Computed values

DFT (r2SCAN) gives ThRh₂B₂C (I4/mmm) an unscreened Drude plasma energy of 4.38 eV, an unscreened plasma energy (minimum over polarisation directions) of 4.16 eV, a lowest plasmon excitation energy of 15.06 eV, an opaque-surface solar absorptance α_sol of 49 %, a light transmittance τv of a 10 nm layer of 20 % and a hyperbolic window width of 0.00 eV.
hybrid DFT (HSE06) predicts that Er2Be2GeO7 (P-421m) (remark: 4f levels left out) has a theoretical smallest direct band-gap energy Eg,dir of 6.31 eV.